Simulation summary

According to r2SCAN, I1 S8 Si2 Tb3 (space group C2/c) has a static dielectric constant κ of 15.1.
According to r²SCAN+rVV10 and HSE06, C8H8Br2CoN4 (space group I4122) has a static dielectric constant κ of 3.9.
At the r²SCAN+U and HSE06 level, Mn3CrO6 (space group R-3) shows a static dielectric constant κ of 20.3.
At the r2SCAN level, Al2 Ca1 O6 Si1 (space group C2) shows a static dielectric constant κ of 8.9.